Calculated properties

Calculations on an O atom (bonded to 2 Ga and 1 Zn; 3.01 Å from the defect) at an O vacancy with one H 2.6 Å away (charge -1; as H on metal; the missing O was bonded to 3 Ga; the metals nearest to the vacant site are Ga at 1.4 Å, Ga at 1.6 Å, Ga at 2.2 Å, Ga at 3.4 Å and Zn at 3.4 Å) in amorphous Ga-Zn oxide (Ga:Zn = 2:1) with r²SCAN (remark: not checked against measurements; a learned potential made the glass; metals trap two of the electrons; without the cell's charged background, about 0.2 eV higher per unit of positive charge; with the core hole its sign may differ) yield an initial-state ΔBE(O 1s) vs. the O mean in the defect-free film of -0.79 eV and an initial-state chemical shift of the O 1s XPS binding energy from the same atom's defect-free value of -0.27 eV.
Calculations on an O atom (bonded to 3 In and 1 Ga; 2.82 Å from the defect) at interstitial H (charge -1; as H on metal; nearest metals Ga at 1.7 Å, Ga at 1.9 Å, Ga at 2.8 Å, Ga at 2.9 Å and In at 3.3 Å) in In-Ga-Zn oxide (amorphous, 3:2:1 metal atomic ratio) with r²SCAN (remark: not checked against measurements; a learned potential made the glass; usually not the lowest form at this charge; without the cell's charged background, about 0.2 eV higher per unit of positive charge; with the core hole its sign may differ) yield an initial-state ΔBE(O 1s) vs. the O mean in the defect-free film of -0.17 eV and an initial-state chemical shift of the O 1s XPS binding energy from the same atom's defect-free value of -0.08 eV.
Calculations on an O atom (bonded to 4 In; 2.52 Å from the defect) at interstitial H (charge -1; as H on metal; nearest metals In at 1.8 Å, In at 2.3 Å, In at 2.5 Å, In at 3.1 Å and In at 3.1 Å) in amorphous In-Zn mixed oxide with a molar In-to-Zn ratio of 5:1 with r²SCAN (remark: not checked against measurements; a learned potential made the glass; usually not the lowest form at this charge; includes a lasting rearrangement of the glass; without the cell's charged background, about 0.2 eV higher per unit of positive charge; with the core hole its sign may differ) yield an initial-state ΔBE(O 1s) vs. the O mean in the defect-free film of 0.09 eV and an initial-state chemical shift of the O 1s XPS binding energy from the same atom's defect-free value of -0.14 eV.
Calculations on an O atom (bonded to 3 Ga; 3.52 Å from the defect) at an O vacancy holding two H (charge +2; as one H on metal and a hydroxyl; the missing O was bonded to 3 Ga; nearest metals Ga at 1.9 Å, Ga at 1.9 Å, Ga at 3.1 Å, Ga at 3.8 Å and Ga at 3.9 Å) in amorphous In-Ga mixed oxide with a molar In-to-Ga ratio of 1:5 with r²SCAN (remark: not checked against measurements; a learned potential made the glass; without the cell's charged background, about 0.2 eV higher per unit of positive charge; with the core hole its sign may differ) yield an initial-state ΔBE(O 1s) vs. the O mean in the defect-free film of 0.26 eV and an initial-state chemical shift of the O 1s XPS binding energy from the same atom's defect-free value of 0.16 eV.
Calculations on an O atom (bonded to 2 Ga and 1 Zn; 3.44 Å from the defect) at an O vacancy (charge +2; the missing O was bonded to 2 Ga and 1 Zn; nearest metals Ga at 1.6 Å, Ga at 2.4 Å, Zn at 2.8 Å, Ga at 3.4 Å and Ga at 3.6 Å) in amorphous Ga-Zn mixed oxide with a molar Ga-to-Zn ratio of 5:1 with r²SCAN (remark: not checked against measurements; a learned potential made the glass; without the cell's charged background, about 0.2 eV higher per unit of positive charge; with the core hole its sign may differ) yield an initial-state ΔBE(O 1s) vs. the O mean in the defect-free film of -0.40 eV and an initial-state chemical shift of the O 1s XPS binding energy from the same atom's defect-free value of -0.04 eV.
Calculations on an O atom (neighbours Zn at 2.03 Å (which has 4 O), In at 2.10 Å (5 O), Zn at 2.17 Å (5 O), In at 2.17 Å (6 O); 3.36 Å from the defect) at an O vacancy (charge 0; the missing O was bonded to 2 In and 2 Zn; nearest metals Zn at 1.4 Å, In at 1.8 Å, Zn at 1.9 Å, In at 2.5 Å and In at 3.5 Å) in amorphous In-Ga-Zn oxide (In:Ga:Zn = 2:1:3) with r²SCAN (remark: not checked against measurements; a learned potential made the glass; with the core hole its sign may differ) yield an initial-state ΔBE(O 1s) vs. the O mean in the defect-free film of -0.24 eV and an initial-state chemical shift of the O 1s XPS binding energy from the same atom's defect-free value of -0.23 eV.
Calculations on interstitial H (charge -1; with two electrons trapped on metals) in amorphous Ga-Zn mixed oxide with a molar Ga-to-Zn ratio of 1:2 with r²SCAN (remark: not checked against measurements; a learned potential made the glass; without the cell's charged background, about 0.2 eV higher per unit of positive charge; with the core hole its sign may differ; some sites may ionize in a larger cell; some sites aren't minima in HSE06; most sites include a lasting rearrangement of the glass; most sites are probably less stable than at charge +1) yield an initial-state ΔEB(O 1s) (mean for non-hydroxyl O within 4 Å of the defect, referenced to the same atoms in the defect-free cell, averaged over 32 sites) of -0.04 eV, a minimum over 32 defect sites of the mean initial-state O 1s core-level binding-energy shift of non-hydroxyl O atoms within 4 Å of the defect, relative to the same atoms without the defect of -0.30 eV and an initial-state O 1s ⟨EB(with defect) − EB(without defect)⟩ over the same non-OH O atoms within 4 Å of the defect (maximum of 32 sites) of 0.22 eV.
Calculations on an O atom (bonded to 4 In; to 3 In and 1 Zn without the defect; 4.00 Å from the defect) at an O vacancy (charge +2; the missing O was bonded to 2 In and 2 Zn; nearest metals In at 2.1 Å, Zn at 2.4 Å, In at 2.6 Å, Zn at 2.8 Å and Zn at 2.8 Å) in In-Ga-Zn oxide (amorphous, 5:1:3 metal atomic ratio) with r²SCAN (remark: not checked against measurements; a learned potential made the glass; includes a lasting rearrangement of the glass; without the cell's charged background, about 0.2 eV higher per unit of positive charge; with the core hole its sign may differ) yield an initial-state ΔBE(O 1s) vs. the O mean in the defect-free film of 0.06 eV and an initial-state chemical shift of the O 1s XPS binding energy from the same atom's defect-free value of 0.35 eV.
Calculations on an O atom (bonded to 1 In, 2 Ga and 1 Zn; to 2 Ga and 1 Zn without the defect; 3.10 Å from the defect) at an O vacancy with one H 2.3 Å away (charge -1; as H on metal; the missing O was bonded to 1 In and 2 Ga; the metals nearest to the vacant site are Ga at 1.5 Å, Zn at 1.6 Å, Zn at 2.3 Å, Ga at 2.5 Å and Ga at 3.0 Å) in InGaZnO₄ in the amorphous state with r²SCAN (remark: not checked against measurements; a learned potential made the glass; metals trap two of the electrons, and in HSE06 such forms are almost never as stable as charge +1; without the cell's charged background, about 0.2 eV higher per unit of positive charge; with the core hole its sign may differ) yield an initial-state ΔBE(O 1s) vs. the O mean in the defect-free film of 0.77 eV and an initial-state chemical shift of the O 1s XPS binding energy from the same atom's defect-free value of 0.56 eV.
With r²SCAN, we obtain for an O atom (bonded to 4 In; 2.94 Å from the defect) at an O vacancy (charge 0; the missing O was bonded to 4 In; nearest metals In at 2.0 Å, In at 2.0 Å, In at 2.5 Å, In at 2.6 Å and In at 3.3 Å) in amorphous In-Zn oxide (In:Zn = 2:1) (remark: not checked against measurements; a learned potential made the glass; it may ionize in a larger cell; includes a lasting rearrangement of the glass; with the core hole its sign may differ) an initial-state ΔBE(O 1s) vs. the O mean in the defect-free film of 0.50 eV and an initial-state chemical shift of the O 1s XPS binding energy from the same atom's defect-free value of 0.25 eV.
With r²SCAN, we obtain for an O atom (bonded to 1 In and 2 Ga; 2.33 Å from the defect) at an O vacancy (charge +2; the missing O was bonded to 1 In and 2 Ga; nearest metals Ga at 2.0 Å, Ga at 2.1 Å, In at 2.2 Å, Ga at 3.3 Å and Ga at 3.5 Å) in amorphous In-Ga mixed oxide with a molar In-to-Ga ratio of 1:2 (remark: not checked against measurements; a learned potential made the glass; without the cell's charged background, about 0.2 eV higher per unit of positive charge; with the core hole its sign may differ) an initial-state ΔBE(O 1s) vs. the O mean in the defect-free film of 0.74 eV and an initial-state chemical shift of the O 1s XPS binding energy from the same atom's defect-free value of 1.10 eV.
With r²SCAN, we obtain for an O atom (of a hydroxyl; neighbours Zn at 2.01 Å (which has 4 O), In at 2.27 Å (5 O), In at 2.62 Å (7 O); H at 0.970 Å; 0.97 Å from the defect) at interstitial H (charge +1; as a hydroxyl; nearest metals Zn at 2.4 Å, In at 2.7 Å, In at 2.8 Å, Zn at 2.9 Å and Ga at 3.2 Å) in In-Ga-Zn oxide (amorphous, 1:4:1 metal atomic ratio) (remark: not checked against measurements; a learned potential made the glass; without the cell's charged background, about 0.2 eV higher per unit of positive charge; with the core hole its sign may differ) an initial-state ΔBE(O 1s) vs. the O mean in the defect-free film of 1.32 eV and an initial-state chemical shift of the O 1s XPS binding energy from the same atom's defect-free value of 1.72 eV.
Calculations on an O atom (bonded to 1 In and 3 Zn; 3.74 Å from the defect) at an O vacancy (charge +2; the missing O was bonded to 2 In and 1 Zn; nearest metals In at 2.4 Å, In at 2.4 Å, Zn at 2.7 Å, Zn at 3.0 Å and Zn at 3.4 Å) in amorphous In-Zn oxide (In:Zn = 1:3) with r²SCAN (remark: not checked against measurements; a learned potential made the glass; without the cell's charged background, about 0.2 eV higher per unit of positive charge; with the core hole its sign may differ) yield an initial-state ΔBE(O 1s) vs. the O mean in the defect-free film of 0.08 eV and an initial-state chemical shift of the O 1s XPS binding energy from the same atom's defect-free value of -0.14 eV.
With r²SCAN, we obtain for an O atom (bonded to 4 In; 3.53 Å from the defect) at interstitial H (charge +1; as a hydroxyl; nearest metals In at 2.5 Å, In at 2.6 Å, In at 2.6 Å, In at 2.7 Å and In at 3.2 Å) in amorphous In-Ga-Zn oxide (In:Ga:Zn = 10:1:1) (remark: not checked against measurements; a learned potential made the glass; without the cell's charged background, about 0.2 eV higher per unit of positive charge; with the core hole its sign may differ) an initial-state ΔBE(O 1s) vs. the O mean in the defect-free film of 0.66 eV and an initial-state chemical shift of the O 1s XPS binding energy from the same atom's defect-free value of 0.02 eV.
With r²SCAN, we obtain for an O atom (bonded to 4 In; 3.23 Å from the defect) at interstitial H (charge -1; as a hydroxyl; nearest metals In at 2.5 Å, In at 2.7 Å, In at 2.8 Å, In at 3.2 Å and In at 3.3 Å) in In-Ga-Zn oxide (amorphous, 4:1:1 metal atomic ratio) (remark: not checked against measurements; a learned potential made the glass; metals trap two of the electrons, and in HSE06 such forms are almost never as stable as charge +1; includes a lasting rearrangement of the glass; without the cell's charged background, about 0.2 eV higher per unit of positive charge; with the core hole its sign may differ) an initial-state ΔBE(O 1s) vs. the O mean in the defect-free film of 0.02 eV and an initial-state chemical shift of the O 1s XPS binding energy from the same atom's defect-free value of -0.04 eV.
With r²SCAN, we obtain for an O atom (bonded to 3 Ga; 3.01 Å from the defect) at interstitial H (charge -1; as H on metal; nearest metals Ga at 1.6 Å, Ga at 2.8 Å, Ga at 2.9 Å, Ga at 3.0 Å and Ga at 3.2 Å) in Ga₂O₃ in the amorphous state (remark: not checked against measurements; a learned potential made the glass; usually not the lowest form at this charge; without the cell's charged background, about 0.2 eV higher per unit of positive charge; with the core hole its sign may differ) an initial-state ΔBE(O 1s) vs. the O mean in the defect-free film of 0.27 eV and an initial-state chemical shift of the O 1s XPS binding energy from the same atom's defect-free value of -0.11 eV.
With r²SCAN, we obtain for an O atom (bonded to 2 Ga and 1 Zn; 2.81 Å from the defect) at interstitial H (charge -1; as H on metal; nearest metals Zn at 1.6 Å, Zn at 1.8 Å, Ga at 3.1 Å, Ga at 3.2 Å and Zn at 3.3 Å) in amorphous Ga-Zn mixed oxide with a molar Ga-to-Zn ratio of 1:1 (remark: not checked against measurements; a learned potential made the glass; usually not the lowest form at this charge; without the cell's charged background, about 0.2 eV higher per unit of positive charge; with the core hole its sign may differ) an initial-state ΔBE(O 1s) vs. the O mean in the defect-free film of -0.17 eV and an initial-state chemical shift of the O 1s XPS binding energy from the same atom's defect-free value of -0.24 eV.
With r²SCAN, we obtain for an O atom (bonded to 1 In and 3 Zn; 3.60 Å from the defect) at interstitial H (charge -1; as a hydroxyl; nearest metals Zn at 2.3 Å, Zn at 2.4 Å, Zn at 2.5 Å, In at 2.5 Å and Zn at 2.8 Å) in In-Ga-Zn oxide (amorphous, 5:1:6 metal atomic ratio) (remark: not checked against measurements; a learned potential made the glass; it may ionize in a larger cell; metals trap two of the electrons, and in HSE06 such forms are almost never as stable as charge +1; without the cell's charged background, about 0.2 eV higher per unit of positive charge; with the core hole its sign may differ) an initial-state ΔBE(O 1s) vs. the O mean in the defect-free film of -0.55 eV and an initial-state chemical shift of the O 1s XPS binding energy from the same atom's defect-free value of -0.31 eV.
Calculations on an O atom (bonded to 3 In; 2.94 Å from the defect) at interstitial H (charge -1; as H on metal; nearest metals Zn at 1.6 Å, In at 1.9 Å, In at 3.0 Å, In at 3.4 Å and In at 3.5 Å) in amorphous In-Ga-Zn oxide (In:Ga:Zn = 3:1:1) with r²SCAN (remark: not checked against measurements; a learned potential made the glass; usually not the lowest form at this charge; without the cell's charged background, about 0.2 eV higher per unit of positive charge; with the core hole its sign may differ) yield an initial-state ΔBE(O 1s) vs. the O mean in the defect-free film of -0.29 eV and an initial-state chemical shift of the O 1s XPS binding energy from the same atom's defect-free value of 0.02 eV.
Calculations on an O atom (bonded to 2 Ga and 2 Zn; 3.01 Å from the defect) at an O vacancy holding one H (charge -1; as H on metal; the missing O was bonded to 2 Ga and 1 Zn; nearest metals Ga at 1.5 Å, Ga at 1.6 Å, Zn at 2.0 Å, Ga at 3.5 Å and Zn at 3.5 Å) in In-Ga-Zn oxide (amorphous, 1:3:2 metal atomic ratio) with r²SCAN (remark: not checked against measurements; a learned potential made the glass; metals trap two of the electrons, and in HSE06 such forms are almost never as stable as charge +1; without the cell's charged background, about 0.2 eV higher per unit of positive charge; with the core hole its sign may differ) yield an initial-state ΔBE(O 1s) vs. the O mean in the defect-free film of 0.07 eV and an initial-state chemical shift of the O 1s XPS binding energy from the same atom's defect-free value of -0.20 eV.
Calculations on an O atom (bonded to 4 Zn; 3.49 Å from the defect) at an O vacancy (charge +2; the missing O was bonded to 4 Zn; nearest metals Zn at 2.1 Å, Zn at 2.4 Å, Zn at 2.6 Å, Zn at 3.0 Å and Ga at 3.2 Å) in amorphous Ga-Zn mixed oxide with a molar Ga-to-Zn ratio of 1:5 with r²SCAN (remark: not checked against measurements; a learned potential made the glass; includes a lasting rearrangement of the glass; without the cell's charged background, about 0.2 eV higher per unit of positive charge; with the core hole its sign may differ) yield an initial-state ΔBE(O 1s) vs. the O mean in the defect-free film of 0.40 eV and an initial-state chemical shift of the O 1s XPS binding energy from the same atom's defect-free value of 0.23 eV.
Calculations on an O atom (bonded to 4 In; 3.13 Å from the defect) at an O vacancy (charge +2; the missing O was bonded to 1 In and 2 Ga; nearest metals Ga at 1.7 Å, Ga at 2.2 Å, In at 2.3 Å, Zn at 3.1 Å and In at 3.3 Å) in In-Ga-Zn oxide (amorphous, 2:1:1 metal atomic ratio) with r²SCAN (remark: not checked against measurements; a learned potential made the glass; includes a lasting rearrangement of the glass; without the cell's charged background, about 0.2 eV higher per unit of positive charge; with the core hole its sign may differ) yield an initial-state ΔBE(O 1s) vs. the O mean in the defect-free film of -0.05 eV and an initial-state chemical shift of the O 1s XPS binding energy from the same atom's defect-free value of 0.14 eV.
Calculations on an O atom (bonded to 1 In, 1 Ga and 2 Zn; 3.11 Å from the defect) at an O vacancy (charge 0; the missing O was bonded to 3 In and 1 Zn; nearest metals In at 2.0 Å, Zn at 2.4 Å, In at 2.5 Å, In at 2.5 Å and In at 3.0 Å) in In-Ga-Zn oxide (amorphous, 1:3:6 metal atomic ratio) with r²SCAN (remark: not checked against measurements; a learned potential made the glass; it may ionize in a larger cell; with the core hole its sign may differ) yield an initial-state ΔBE(O 1s) vs. the O mean in the defect-free film of 0.44 eV and an initial-state chemical shift of the O 1s XPS binding energy from the same atom's defect-free value of 0.29 eV.
With r²SCAN, we obtain for an O atom (bonded to 4 In; 3.13 Å from the defect) at an O vacancy (charge 0; the missing O was bonded to 4 In; nearest metals In at 1.4 Å, In at 2.0 Å, In at 2.4 Å, In at 2.5 Å and Zn at 3.3 Å) in amorphous In-Zn oxide (In:Zn = 1:1) (remark: not checked against measurements; a learned potential made the glass; with the core hole its sign may differ) an initial-state ΔBE(O 1s) vs. the O mean in the defect-free film of 0.25 eV and an initial-state chemical shift of the O 1s XPS binding energy from the same atom's defect-free value of 0.13 eV.